## NaLaZn4P4 (space group P2/m)
DFT-PBEsol results
formation energy from the elements: -0.60 eV atom⁻¹

## LiZn (space group Pm-3m)
MS2 results
remark: doubtful: it includes the strain energy of another functional's geometry
formation energy from the elements: -0.10 eV atom⁻¹

## ordered HfGe0.5Si1.5N4 (space group Cm)
PET-OMat-S (machine-learned potential) results
formation energy from the elements: -0.83 eV atom⁻¹

## Ga2BP3 (space group Pm)
SevenNet-0+D3(BJ) (machine-learned potential) results
formation energy from the elements: -0.27 eV atom⁻¹

## ordered Sn0.25Ge0.5Si0.25O2 (space group Pmmn)
MACE-MPA-0 (machine-learned potential) results
formation energy from the elements: -1.98 eV atom⁻¹

## Hf3SiO8 (space group Immm)
DFT-PBEsol results
formation energy from the elements: -3.21 eV atom⁻¹

## Mo3TlTe3 (space group P63/m)
DFT-r2SCAN results
remark: doubtful: it includes the strain energy of another functional's geometry
formation energy from the elements: -0.35 eV atom⁻¹

## ordered Ge0.5Si1.5CN4 (space group Pm)
PBE+D2 results
remark: doubtful: it includes the strain energy of another functional's geometry
formation energy from the elements: -0.29 eV atom⁻¹

## VSe2 (vanadium diselenide) (space group P-3m1), atomically thin sheet, 1 monolayer
PET-OMat-S (machine-learned potential) results
remark: not the ground state; doubtful: it includes the strain energy of another functional's geometry
formation energy from the elements: -0.70 eV atom⁻¹

## ordered Sc0.8In0.2N (space group C2/m)
revPBE results
remark: doubtful: it includes the strain energy of another functional's geometry
formation energy from the elements: -1.50 eV atom⁻¹

## GeSi2N4 (space group I-42d)
DFT-PBE results
remark: doubtful: it includes the strain energy of another functional's geometry
formation energy from the elements: -0.58 eV atom⁻¹

## CaBi2 (space group Cmcm)
DFT-r2SCAN results
remark: doubtful: it includes the strain energy of another functional's geometry
formation energy from the elements: -0.61 eV atom⁻¹